Simulation summary

Formula & Method & Remark & Jump rate per path along the easiest diffusion direction at 25 °C [s⁻¹] & Jump rate per path along the easiest diffusion direction at 100 °C [s⁻¹] & Jump rate per path along the easiest diffusion direction at 250 °C [s⁻¹] & Jump rate per path along the easiest diffusion direction at 400 °C [s⁻¹] \\
\hline
isolated Co adatom on Ru(0001) whose top layer contains In at a fraction of 1/4 & transition-state theory on r2SCAN+rVV10 with PBEsol's prefactor & not checked against measurements; the slab's magnetism may be an artefact; the added element's arrangement is assumed & 3.0 & 810 & 480000 & 1.7e+07 \\
a single Mo adatom on Cu(100) with a quarter monolayer of I & transition-state theory on RPBE with r2SCAN+rVV10's prefactor & not checked against measurements; the added element's arrangement is assumed & 1.7e+08 & 1.3e+09 & 1.3e+10 & 4.5e+10 \\
isolated Cu adatom on Mo(110) whose top layer contains Cr at a fraction of 1/4 & transition-state theory on RPBE with PBEsol's prefactor & not checked against measurements; the added element's arrangement is assumed & 8.7e+06 & 1e+08 & 1.7e+09 & 8.2e+09 \\
one Ir adatom on strained W(110) (εxx = εyy = +3%) & transition-state theory on PBEsol with r2SCAN+rVV10's prefactor & not checked against measurements & 0.0010 & 0.97 & 2500 & 190000 \\